Simulation summary

## Co₄Hf₂ScSi₄ (#12), neutral Hf vacancy (V_Hf), 33-atom supercell, referenced to the pure elements
HSE06 results
remark: doubtful: it includes the strain energy of another functional's geometry
formation energy: 5.0 eV

## InMgSr₃ (#63)
PET-OMAD-S (machine-learned potential) results
volume: 37 Å³ per atom

## LaMgPd₂Zn (#119), neutral Zn on the Pd site (Zn_Pd), 25-atom supercell, referenced to the pure elements
r2SCAN+SOC results
remark: doubtful: it includes the strain energy of another functional's geometry
formation energy: 1.0 eV

## Al₅Ir (#140)
HSE06 results
density of states within about 0.4 eV of the Fermi level: 0.224 states/eV per atom

## MgSc3Ir2 (P4/mmm), (110) surface, 6.6 Å film
HSEsol+SOC results
remark: doubtful
density of states within about 0.2 eV of the Fermi level: 0.684 states/eV per atom

## UOSe (P4/nmm), (100) surface, 5.7 Å film
PBEsol results
remark: doubtful
work function: 4.1 eV

## Ba3WO5Cl2 (P21/m), neutral Cu interstitial, 44-atom cell
HSE06 results
largest shift of a host atom: 0.754 Å

## Br₂H₄MgO₂ (#12), neutral Ar interstitial defect (Arᵢ), 27-atom supercell, referenced to the pure elements
PBEsol results
formation energy: 0.8 eV

## (001)-oriented CuO₆Ta₂ surface (#2), d_slab = 17.8 Å
r2SCAN results
remark: not the ground state
ionization energy: 5.4 eV

## Zr2TaC2N (P3m1), (11-20) surface, 6.5 Å film
HSE06 results
work function: 3.2 eV

## Sc3S2 (R-3m)
LDA results
calculated band gap: 0.0 eV

## (110)-oriented AgCa₂Y surface (#99), d_slab = 12.9 Å
r2SCAN+SOC results
remark: doubtful
density of states within about 0.2 eV of the Fermi level: 0.996 states/eV per atom

## B₈HfNb₄Ta (#12)
PET-OMat-S (machine-learned potential) results
bulk modulus: 264 GPa

## InO₈RbW₂ (#164), P-for-O substitution (P_O) (1-fold site), 12.5% P substitution
HSE06 results
calculated widest gap near the Fermi level: 2.546 eV
calculated gap between filled and empty levels: 0.000 eV
net spin moment of the cell: 1 μB
largest spin moment on one atom: 0.366 μB

## Al₃As₆GaIn₆P₄ (#6)
MACE-MPA-0 (machine-learned potential) results
bulk modulus: 64 GPa

## B₂Hf₃Ir₅ (#127)
PBEsol results
density of states within about 0.4 eV of the Fermi level: 0.326 states/eV per atom